Calculated properties

hybrid DFT (HSE06) predicts that triclinic CsMnP6O18 (P-1) has a computed VBM–CBM gap of 2.18 eV.

DFT (r2SCAN) gives CaPdAl (Imma) a 450 nm reflectance of 53 %, a 550 nm reflectance of 66 %, a 633 nm reflectance of 66 % and a 650 nm reflectance of 67 %.

r²SCAN+rVV10 predicts that monoclinic Rb2BaPbBr6 (P21/c) has a mean Bader charge on rubidium atoms of 0.85 e, a mean Bader charge on barium atoms of 1.55 e, a mean Bader charge on lead atoms of 1.22 e and a mean Bader charge on bromine atoms of -0.75 e.

DFT (r2SCAN) predicts that monoclinic RbAu2Tl2 (C2/m) has a real part of the dielectric function at 633 nm of -4.2 and an absorptive part ε2 of the complex permittivity for 633 nm light of 14.

DFT (r2SCAN) predicts that tetragonal TiMn3Pd12 (P4/mmm) has an average atomic basin volume of titanium from Bader analysis of 9.5 Å^3, an average atomic basin volume of manganese from Bader analysis of 10.9 Å^3 and an average atomic basin volume of palladium from Bader analysis of 16.3 Å^3.

DFT (r2SCAN) gives orthorhombic TiIrPd (Cmcm) a Ti 3d projected DOS at the Fermi level (states/eV per Ti atom) of 0.76, an Ir 5d projected DOS at the Fermi level (states/eV per Ir atom) of 0.56 and a Pd 4d projected DOS at the Fermi level (states/eV per Pd atom) of 0.28.

DFT (r2SCAN) gives CsK2Cu2F7 (I4/mmm) a first-neighbor distance r(Cu–F) of 1.91 Å, a first-neighbor distance r(K–F) of 2.61 Å and a first-neighbor distance r(Cs–F) of 2.96 Å.

DFT (r2SCAN) gives tetragonal Sr2LaRh4Sn3 (P-4m2) a La 5d orbital occupancy per atom of 2.3, a band center ε_5d − EF of occupied La states of -2.57 eV, a La 4f orbital occupancy per atom of 0.3, a band center ε_4f − EF of occupied La states of -1.93 eV, a Rh 4d orbital occupancy per atom of 8.5 and a band center ε_4d − EF of occupied Rh states of -2.33 eV.